DFT (PBEsol) gives Cd3PbS4 in Cmmm a formation energy of -0.52 eV per atom.

PBE+D3(BJ) predicts that AuAlBr$_{4}$ in R$\bar{3}$m has a formation energy of -0.50 eV per atom.